| Crystal | Case | Theory | Remark | Median relative energy of the remaining sites above the ground-state site [eV] |
|---|---|---|---|---|
| one additional Cl atom incorporated in an amorphous Al60Ti40 matrix | averaged over structural models | r2SCAN on a learned potential's geometries | a learned potential made the glass; too high, as those sites weren't relaxed in DFT | 1.93 |